We ran rev-vdW-DF2 on Ga_Mo defect 4.6 Å beneath the Si-terminated hexagonal MoSi2(10-11) surface and found that its Ga height above the topmost atoms of the clean surface is -4.49 angstrom, its shift of Ga from its lattice site is 0.07 angstrom, its Ga–Si NN distance is 2.60 angstrom, its Ga–Mo NN distance is 3.15 angstrom, its Bader charge on Ga is 0.27 e and its largest atomic displacement in the host lattice is 0.19 angstrom.

We ran rev-vdW-DF2 on gallium incorporated at one Si lattice site 1.4 Å beneath the NiSi2(111) surface (Si-terminated) and found that its Ga height above the topmost atoms of the clean surface is -1.45 angstrom, its shift of Ga from its lattice site is 0.01 angstrom, its Ga–Ni NN distance is 2.39 angstrom, its Ga–Si NN distance is 2.66 angstrom, its Bader charge on Ga is 0.39 e and its largest atomic displacement in the host lattice is 0.08 angstrom.

We ran rev-vdW-DF2 on Ga in place of one Si atom 0.6 Å below the Co/Si-terminated CoSi(100) surface and found that its Ga height above the topmost atoms of the clean surface is -0.41 angstrom, its shift of Ga from its lattice site is 0.25 angstrom, its Ga–Co NN distance is 2.32 angstrom, its Ga–Si NN distance is 2.66 angstrom, its Bader charge on Ga is 0.35 e and its largest atomic displacement in the host lattice is 0.14 angstrom.

When Ga in place of one Al atom 2.3 Å below the Al-terminated θ-CuAl2(001) surface is calculated with rev-vdW-DF2, the Ga height above the topmost atoms of the clean surface is -2.32 angstrom, the shift of Ga from its lattice site is 0.04 angstrom, the Ga–Cu NN distance is 2.57 angstrom, the Ga–Al NN distance is 2.66 angstrom, the Bader charge on Ga is -0.32 e and the largest atomic displacement in the host lattice is 0.05 angstrom.

When one Ga atom filling a single Zr vacancy 1.1 Å beneath the Si-terminated (021) facet of ZrSi2 (axes c < a < b, Ga relaxes off the site) is calculated with rev-vdW-DF2, the Ga height above the topmost atoms of the clean surface is 0.09 angstrom, the shift of Ga from its lattice site is 1.20 angstrom, the Ga–Si NN distance is 2.48 angstrom, the Bader charge on Ga is 0.31 e and the largest atomic displacement in the host lattice is 0.24 angstrom.

When Ga in place of one W atom 3.1 Å below the Si-terminated tetragonal WSi2(112) surface is calculated with rev-vdW-DF2, the Ga height above the topmost atoms of the clean surface is -3.28 angstrom, the shift of Ga from its lattice site is 0.15 angstrom, the Ga–Si NN distance is 2.54 angstrom, the Ga–W NN distance is 3.07 angstrom, the Bader charge on Ga is 0.17 e and the largest atomic displacement in the host lattice is 0.26 angstrom.

We ran rev-vdW-DF2 on one Ga atom filling a single Ru vacancy 2.1 Å beneath the Al/Ru-terminated (110) facet of RuAl and found that its Ga height above the topmost atoms of the clean surface is -1.96 angstrom, its shift of Ga from its lattice site is 0.15 angstrom, its Ga–Ru NN distance is 2.64 angstrom, its Ga–Al NN distance is 2.68 angstrom, its Bader charge on Ga is -0.19 e and its largest atomic displacement in the host lattice is 0.34 angstrom.

We ran rev-vdW-DF2 on a single Ga dopant replacing a host atom 3.9 Å under the Pd(100) surface and found that its Ga height above the topmost atoms of the clean surface is -3.87 angstrom, its shift of Ga from its lattice site is 0.01 angstrom, its Ga–Pd NN distance is 2.72 angstrom, its Bader charge on Ga is 0.71 e and its largest atomic displacement in the host lattice is 0.04 angstrom.